DFT results

According to vdW-DF-cx, vacancy-ordered double perovskite Cs2SnCl6 (Fm-3m) (-1.2% biaxial strain in the (001) plane) (remark: doubtful) has a hole effective mass (harmonic mean over directions) of 1.573 m_0.

According to DFT (PBEsol), CuCNSe (R3m) (on the lattice of CuCNS) has a hole effective mass (harmonic mean over directions) of 0.389 m_0.

At the DFT (PBE) level, LuScTa2Se8 (Cm) (+3% biaxial strain in the (010) plane, other dimensions held) shows a hole effective mass (harmonic mean over directions) of 1.308 m_0, an elastic strain energy of 12.44 meV/atom and a mean in-plane normal stress in the tension-positive convention of 2.212 GPa.

At the optB88-vdW level, ScAlO3 (R3c) shows a hole effective mass (harmonic mean over directions) of 1.121 m_0.